DFT results

Within r2SCAN, an excess sulfur atom in a-Ti37Al27C36 (in one cell, at the highest saddle of the easiest endless path, with nearby atoms Al 2.24, Al 2.25, Al 2.35, Ti 3.14, Ti 3.14, Ti 3.28 Å away) (remark: a learned potential made the glass) is found to have an imaginary vibrational frequency of S in the fixed host (lowest of three modes) of 69 cm⁻¹, a vibrational frequency of S in the fixed host (middle of three modes) of 290 cm⁻¹ and a vibrational frequency of S in the fixed host (highest of three modes) of 352 cm⁻¹.